Computed values

Task: estimate the PBEsol result for HfSi5C6 (space group R3).
Answer: formation energy from the elements -0.16 eV/atom